DFT results

Q: What does HSE06 give for F substituting for N (site 1 of 2) in Ta2N (P-31m) (1 in 9)?
A: The density of states within about 0.4 eV of the Fermi level is 0.320 states/eV per atom.

Task: estimate the r²SCAN result for Lu₃Sc₃In₂O (Fmm2, orthorhombic).
Answer: density of states within about 0.4 eV of the Fermi level 0.936 states/eV per atom and energy of mixing from Sc6In2O and Lu6In2O in the Fm-3m structure 8.965 meV/atom

Task: estimate the WC result for rock salt ZrN (Fm3̄m, cubic).
Answer: density of states within about 0.4 eV of the Fermi level 0.331 states/eV per atom

Task: estimate the PBEsol+SOC result for a (001) slab of HfAg (thickness ≈ 13 Å).
Answer: density of states within about 0.2 eV of the Fermi level 0.945 states/eV per atom

Q: What does LDA give for Ba₂SrAg (Pnma, orthorhombic) (remark: doubtful: it includes the strain energy of another functional's geometry)?
A: The formation energy is -0.09 eV/atom.

Q: What does r²SCAN give for Ge at the Si position (Ge_Si) in V₂SiO₅ (I4₁/amd, tetragonal) (1-in-4 replacement)?
A: The lattice constant a is 5.401 Å, the lattice constant c is 12.44 Å, the mean distance from the doped site to its 4 nearest neighbours is 1.727 Å and the change in volume per atom is 1.598 %.

Q: What does optB88-vdW give for Ti2TaNbAl10Hg2 (P4mm) (middle pair) (remark: doubtful: it includes the strain energy of another functional's geometry)?
A: The interaction energy of the pair (negative for attraction) is -0.630 eV.

Q: What does r²SCAN give for V₂WCr₃ (Cmmm, orthorhombic)?
A: The formation energy is 0.06 eV/atom.

Task: estimate the PET-OMat-S (machine-learned potential) result for a (001) slab of LaNiAu₂ (Cmcm, orthorhombic) (thickness t = 11.2 Å).
Answer: surface energy 1.04 J/m2

Task: estimate the r²SCAN result for a (010) slab of Zr₂TiGeO₈ (Cmmm, orthorhombic) (thickness t = 10.0 Å).
Answer: electron affinity 5.77 eV

Q: What does HSE06 give for the (10-10) surface of Y2FeCo3 (P63/mmc) (8.8 Å film) (remark: doubtful: it includes the strain energy of another functional's geometry)?
A: The surface energy is 0.95 J/m2.

Q: What does LAK give for Pb₂CdS₃ (Immm, orthorhombic)?
A: The hole mass (harmonic mean over directions) is 0.351 m_e.

Task: estimate the r2SCAN+rVV10 result for Co₃Ni₂O₈ (C2/m, monoclinic) (remark: doubtful: it includes the strain energy of another functional's geometry).
Answer: formation energy -1.21 eV/atom

Task: estimate the HSE06 result for AuInSb (F-43m).
Answer: calculated band gap 0.00 eV

Q: What does r²SCAN give for a neutral Al vacancy (V_Al) (site 3 of 4) in ScHf₃Al₈ (P3m1, trigonal) (36-atom host supercell, chemical potentials taken from the elemental phases)?
A: The formation energy is 2.08 eV.

Task: estimate the vdW-DF2 result for a (001) slab of Au₆CuAl₂ (Fmmm, orthorhombic) (thickness t = 6.2 Å) (remark: doubtful).
Answer: density of states within about 0.2 eV of the Fermi level 0.328 states/eV per atom

Q: What does LDA give for a (100) slab of ScRhCu₂ (I4/mmm, tetragonal) (thickness t = 7.3 Å)?
A: The work function is 3.63 eV.

Q: What does rev-vdW-DF2 give for a neutral Mg antisite on the Al site (Mg_Al) in Ca₃Mg₂Al (P2/m, monoclinic) (48-atom host supercell, chemical potentials taken from the elemental phases) (remark: doubtful: it includes the strain energy of another functional's geometry)?
A: The formation energy is 0.24 eV.

Task: estimate the mTASK result for Ge at the As position (Ge_As) (site 1 of 5) in ordered In₀.₂₅Al₀.₇₅As (P4̄m2, tetragonal) (12.5% Ge-doped).
Answer: calculated gap between filled and empty levels 0.000 eV

Task: estimate the PBEsol result for a (110) slab of ordered Ba₀.₂₅Ca₀.₇₅Se (P4/mmm, tetragonal) (thickness t = 9.2 Å).
Answer: surface energy 0.33 J/m2

Task: estimate the PBEsol result for V2W2B3C (Cm).
Answer: density of states within about 0.4 eV of the Fermi level 0.464 states/eV per atom

Task: estimate the HSE06 result for BaReF₆ (R3̄m, rhombohedral).
Answer: net magnetic moment 0.38 μB/atom

Task: estimate the HSE06 result for a neutral Zn vacancy (V_Zn) (next to 2 Zn) in Sr₃Zn₃Al (P1̄, triclinic) (28-atom host supercell, chemical potentials taken from the elemental phases) (remark: doubtful: it includes the strain energy of another functional's geometry).
Answer: formation energy 0.62 eV

Q: What does r²SCAN give for Ba3Hf3As2P4 (P-1)?
A: The volume is 25.2 Å³/atom.

Q: What does r²SCAN give for a (110) film of MoRu3Si2 (about 8 Å thick (on the ordered crystal's own axes), with Pt for the outermost Ru)?
A: The density of states within about 0.2 eV of the Fermi level is 0.493 states/eV per atom.

Q: What does HISS give for a (010) slab of BeZnS₂ (Cm, monoclinic) (thickness t = 9.0 Å)?
A: The ionization energy is 7.33 eV.

Task: estimate the PET-OMAD-S+D3(BJ) (machine-learned potential) result for AgLiCdSiSeS₃ (P1, triclinic).
Answer: transverse speed of sound in a polycrystal 1.983 km/s and elastic Debye temperature 242.1 K

Q: What does r²SCAN give for a neutral Ti antisite on the P site (Ti_P) in Ti₅P₃ (P6₃/mcm, hexagonal) (cell size N_atoms = 32)?
A: The density of states within about 0.4 eV of the Fermi level is 0.774 states/eV per atom.

Q: What does HSE12s give for the (100) surface of BaSrRhO3 (C2/m) (19.6 Å film) (remark: doubtful: it includes the strain energy of another functional's geometry)?
A: The surface energy is 0.60 J/m2.

Q: What does HSE06 give for a (001) slab of HfNi₄P₂ (P4₂/mnm, tetragonal) (thickness t = 3.5 Å) (remark: doubtful)?
A: The calculated band gap is 0.22 eV.

Task: estimate the HSE12s result for a (101) slab of Mg₂Sc₂Ir₄B (I4/mmm, tetragonal) (thickness t = 4.7 Å) (remark: doubtful: it includes the strain energy of another functional's geometry).
Answer: surface energy 1.80 J/m2

Q: What does optPBE-vdW give for a neutral Y-on-Sc antisite in YScZn6 (P4/mmm) (32-atom cell)?
A: The density of states within about 0.4 eV of the Fermi level is 0.301 states/eV per atom.